First-principles data

Rb2CdSn (space group Cmcm), neutral Cd vacancy, 32-atom cell, from the pure elements; PET-OMat-S (machine-learned potential); formation energy: 1.14 eV
Ti2HfSiO8 (space group Cmm2, orthorhombic), neutral antisite Ti on the Hf sublattice, 48-atom cell, from the pure elements; MACE-MPA-0 (machine-learned potential); formation energy: 1.19 eV
yttrium scandium indium nitride (Y3Sc3In2N8) (space group Pm, monoclinic), neutral In vacancy (site 2 of 2), 32-atom cell, from the pure elements; PBEsol (remark: doubtful); formation energy: 5.20 eV
tantalum niobium antimonide (Ta2NbSb) (space group P4_2/mmc, tetragonal), neutral antisite Ta on the Nb sublattice, 32-atom cell, from the pure elements; r²SCAN; formation energy: 0.28 eV
BaAl2Sn2 (space group I4/mmm), neutral Sn-on-Al antisite, 25-atom cell, from the pure elements; LDA (remark: doubtful: it includes the strain energy of another functional's geometry); formation energy: 0.24 eV
calcium ruthenium phosphide (CaRu6P4) (space group P-6m2, hexagonal), neutral Ru vacancy (4-fold site), 33-atom cell, from the pure elements; HSE06 (remark: doubtful: it includes the strain energy of another functional's geometry); formation energy: 1.32 eV
Ti-V-Mn compound Ti3VMn4 (space group P4/mmm, tetragonal), neutral antisite vanadium on the Ti sublattice (site 1 of 2), 32-atom cell, from the pure elements; PET-OMat-S (machine-learned potential); formation energy: -0.15 eV
Ag-Cu compound Ag7Cu (space group P4/mmm, tetragonal), neutral Ag vacancy (site 2 of 4), 32-atom cell, Cu-rich; SG4 (remark: doubtful: it includes the strain energy of another functional's geometry); formation energy: 1.21 eV
Sr2NiH5 (space group I4mm), neutral H vacancy (site 2 of 2), 32-atom cell, from the pure elements; PBEsol; formation energy: 0.63 eV
barium hafnium iron oxide (Ba3HfFe2O9) (space group P-3m1, trigonal), neutral O vacancy (next to 1 Fe and 1 Hf), 30-atom cell, from the pure elements; PBEsol; formation energy: 2.72 eV
ScCu4In3O8 (space group P2/m), neutral Sc-on-Cu antisite (site 2 of 2), 32-atom cell, from the pure elements; PBEsol; formation energy: -1.76 eV
Ru-Ni-Al compound RuNi4Al5 (space group P4/m, tetragonal), neutral antisite Ru on the Ni sublattice, 30-atom cell, from the pure elements; PBEsol; formation energy: -0.01 eV
Ga2Al2NP3 (space group P1), neutral Ga vacancy (next to 4 P), 32-atom cell, from the pure elements; LDA (remark: doubtful: it includes the strain energy of another functional's geometry); formation energy: 3.94 eV
zirconium rhenium selenide (ZrReSe4) (space group P-1, triclinic), neutral antisite Zr on the Re sublattice, 36-atom cell, from the pure elements; r²SCAN (remark: doubtful: it includes the strain energy of another functional's geometry); formation energy: -3.35 eV
Ca-Pd-In compound CaPdIn (space group P31m, trigonal), neutral H in an interstitial position, 27-atom cell, from the pure elements; r²SCAN; formation energy: -0.19 eV
Mo5Ag2 (space group I4/mmm), neutral Mo-on-Ag antisite, 35-atom cell, Ag-rich; r²SCAN+D3(BJ)+SOC (remark: doubtful: it includes the strain energy of another functional's geometry); formation energy: -1.15 eV